First-principles data

- BaCaZr2O6 (Imm2): PBE formation energy -3.24 eV/atom